Formula & Symmetry & System & Theory & Remark & Result \\
\hline
amorphous Al2O3 with 7.2 OH groups/nm² & - & F atom (bonded to C; one of 2 alike) of intact adsorbed CF2, θ = 0.90 nm⁻² & r2SCAN ΔSCF on r2SCAN+rVV10 geometries & not checked against measurements; one small patch, and a learned potential made the glass; the surface is metastable, as it has a lower form; at best metastable, as a reacted form is lower; a bond of the surface opens & F 1s core-electron binding energy shift (ΔCEBE) relative to F bound to C in an isolated CF2 molecule -4.55 eV; initial-state F 1s chemical shift referenced to C-bonded F in the free CF2 molecule -2.92 eV; core-hole screening part of the F 1s CLS relative to F bonded to C in an isolated CF2 molecule -1.63 eV \\
H-terminated Si(100)-(2×1) (one H per dimer atom) & - & F atom (in CHF2; bonded to C; one of 2 alike) of reacted CF2 (turned into CHF2 (with H from the slab, on Si)), θ = 0.85 nm⁻² & r2SCAN ΔSCF on r2SCAN+rVV10 geometries & not checked against measurements; other products may be lower & F 1s core-electron binding energy shift (ΔCEBE) relative to F bound to C in an isolated CF2 molecule -4.22 eV; initial-state F 1s chemical shift referenced to C-bonded F in the free CF2 molecule -1.95 eV; core-hole screening part of the F 1s CLS relative to F bonded to C in an isolated CF2 molecule -2.27 eV \\
alpha-quartz SiO2 & - & Hf dopant on a Si site adjacent to an interstitial F atom (Hf_Si–F_i), charge -1, atom: F with 1 Hf at 2.00 Å and 3 O at 2.48 to 2.56 Å, part of the defect & PBEsol ΔSCF on r2SCAN geometries & such values missed their lab check, which had only other elements & F 1s core-level binding energy shift relative to substitutional F on the O site in charge state +1 -7.44 eV \\
monoclinic HfO2 & P2_1/c, No. 14 & F dopant on an O site adjacent to an In dopant on a Hf site (FO–InHf), charge 0, on the O site with 3 Hf at 2.04 to 2.14 Å, atom: F with 2 Hf at 2.13 to 2.15 Å, 1 In at 2.37 Å and 4 O at 2.56 to 2.70 Å, part of the defect & PBEsol ΔSCF on r2SCAN geometries & such values missed their lab check, which had only other elements & F 1s core-level binding energy shift relative to substitutional F on the O site in charge state +1 -0.58 eV \\
Ru(0001) with one hcp-bound O atom per four top-layer Ru atoms (2×2 periodicity) & - & F atom (bonded to Ru of the surface) of reacted NF3 (split into FN (on Ru) and 2 × F (on Ru)), θ = 0.99 nm⁻² & RPBE ΔSCF on r2SCAN+rVV10 geometries & not checked against measurements; other products may be lower & BE(F 1s) + Φ(adsorbate-free surface) − BE(F 1s, F bonded to N in NF3 gas) -7.52 eV \\
bare TiN(100) & - & F atom (bonded to B, and to Ti of the surface; one of 2 alike) of intact adsorbed BF3, coverage 0.86 per nm² & RPBE ΔSCF on r2SCAN+rVV10 geometries & not checked against measurements & BE(F 1s) + Φ(adsorbate-free surface) − BE(F 1s, F bonded to B in BF3 gas) -5.18 eV \\
amorphous InGaZnO4 with 6.9 OH groups/nm² & - & F atom (bonded to Si, and to In of the surface) of intact adsorbed SiF4, θ = 0.86 nm⁻² & PBEsol ΔSCF on r2SCAN+rVV10 geometries & not checked against measurements; one small patch, and a learned potential made the glass; the surface is metastable, as it has a lower form; a bond of the surface opens & F 1s core-electron binding energy shift (ΔCEBE) relative to F bound to Si in an isolated SiF4 molecule -4.27 eV \\
clean CoSi2(111) with the surface stacking sequence Si/Co/Si & - & F atom (bonded to Si of the surface; one of 3 alike) of reacted SF4 (split into FS (on Co and Si) and 3 × F (on Si)), θ = 0.91 nm⁻² & r2SCAN ΔSCF on r2SCAN+rVV10 geometries & not checked against measurements; other products may be lower & shift in fluorine 1s binding energy, referred to the vacuum level by adding the adsorbate-free surface's work function, from the average for nonequivalent S-bonded F atoms in SF4 vapor -3.84 eV; initial-state part of the F 1s shift (relative to F bonded to S in gaseous SF4, the mean over its unlike such atoms, after adding the adsorbate-free surface's work function) -1.26 eV; final-state (screening) part of the F 1s shift (relative to F bonded to S in gaseous SF4, the mean over its unlike such atoms, after adding the adsorbate-free surface's work function) -2.58 eV \\
4H-SiC & P63mc & interstitial F, 4H polytype, charge -1, atom: F with 3 Si at 1.87 Å and 6 C at 2.26 to 2.29 Å, part of the defect & r2SCAN ΔSCF & such values missed their lab check, which had only other elements & F 1s core-level binding energy shift relative to substitutional F on the C site in charge state +1 -2.73 eV; initial-state contribution to the F 1s core-level shift relative to substitutional F on the C site in charge state +1 -2.83 eV; final-state relaxation contribution to the F 1s BE shift (reference: F on the C sublattice at charge +1) 0.10 eV \\
bare RuAl (110) substrate & - & F atom (in FS; bonded to S) of reacted SF4 (split into FS (on Ru), F (on Al) and 2 × F (on Al and Ru)), θ = 1.00 nm⁻² & RPBE ΔSCF on r2SCAN+rVV10 geometries & not checked against measurements; other products may be lower & shift in fluorine 1s binding energy, referred to the vacuum level by adding the adsorbate-free surface's work function, from the average for nonequivalent S-bonded F atoms in SF4 vapor -5.53 eV \\
bare TiO2 anatase (101) surface & - & F atom (in C5HF6O2; bonded to C; one of 6 alike) of reacted hexafluoroacetylacetone (enol) (split into C5HF6O2 (on Ti) and H (on O)), θ = 0.86 nm⁻² & r2SCAN ΔSCF on r2SCAN+rVV10 geometries & not checked against measurements; other products may be lower & ΔE_B(F 1s) vs. Hhfac(g) (F bound to C, 1.35 Å from its heavy neighbor) -1.01 eV; initial-state part of the F 1s shift (relative to F bonded to C in gaseous Hhfac, 1.35 Å from its heavy neighbour) -0.02 eV; final-state (screening) part of the F 1s shift (relative to F bonded to C in gaseous Hhfac, 1.35 Å from its heavy neighbour) -0.99 eV \\
p(2×1)-O/Mo(110) (0.5 ML, threefold hollow) & - & F atom (bonded to Si; F-Si 1.61 Å) of intact adsorbed SiF4, θ = 0.89 nm⁻² & PBEsol ΔSCF on r2SCAN+rVV10 geometries & not checked against measurements; partly dissociated, with a bond stretched by over 18%; at best metastable, as a reacted form is lower & BE(F 1s) + Φ(adsorbate-free surface) − BE(F 1s, F bonded to Si in SiF4 gas) -3.94 eV \\
2H-MoS2 & - & F dopant on a S site adjacent to an interstitial H atom (F_S–H_i), 2H polytype, at the measured lattice, charge 0, atom: F with 2 Mo at 2.16 Å and 2 S at 2.68 Å, part of the defect & r2SCAN ΔSCF & such values missed their lab check, which had only other elements & F 1s core-level binding energy shift relative to substitutional F on the S site in charge state -1 0.61 eV; initial-state contribution to the F 1s core-level shift relative to substitutional F on the S site in charge state -1 0.50 eV; final-state relaxation contribution to the F 1s BE shift (reference: F on the S sublattice at charge -1) 0.11 eV \\
AlN(0001) with 75% NH2 and 25% NH3 on the top-layer Al sites & - & F atom (in HF, which has no bond to the surface; bonded to H; donating an H bond to F) of reacted F2 (split into HF (with H from the slab, with no bond to the surface) and F (on Al)), θ = 1.00 nm⁻² & r2SCAN ΔSCF on r2SCAN+rVV10 geometries & not checked against measurements; the slab has an unscreened polarization field; other products may be lower & F 1s XPS chemical shift referenced to the F-bonded F atom of gas-phase F2 -6.07 eV; ΔBE_initial(F 1s) vs F bonded to F in gas-phase F2 -4.69 eV; screening contribution to the F 1s binding energy shift vs. F bonded to F in gaseous F2 -1.38 eV \\
adsorbate-free Rh(111) & - & F atom (bonded to Mo, and to Rh of the surface; one of 4 alike) of intact adsorbed MoF6, θ = 1.01 nm⁻² & r2SCAN ΔSCF on r2SCAN+rVV10 geometries & not checked against measurements & BE(F 1s) + Φ(adsorbate-free surface) − BE(F 1s, F bonded to Mo in MoF6 gas) -4.92 eV; F 1s XPS shift due to initial-state effects, relative to Mo-bound F in MoF6 vapor, after adding the work function of the surface without adsorbate -2.10 eV; F 1s BE shift due to final-state effects, referenced to F bound to Mo in MoF6 vapor (WF of the adsorbate-free surface added to the BE) -2.82 eV \\
bare monoclinic ZrO2(-111) & - & F atom (bonded to 2 Zr of the surface) of reacted SiF4 (split into F3Si (on O and Zr) and F (on Zr)), coverage 0.75 per nm² & r2SCAN ΔSCF on r2SCAN+rVV10 geometries & not checked against measurements; other products may be lower & F 1s core-electron binding energy shift (ΔCEBE) relative to F bound to Si in an isolated SiF4 molecule -5.44 eV; initial-state F 1s chemical shift referenced to Si-bonded F in the free SiF4 molecule -2.37 eV; core-hole screening part of the F 1s CLS relative to F bonded to Si in an isolated SiF4 molecule -3.07 eV \\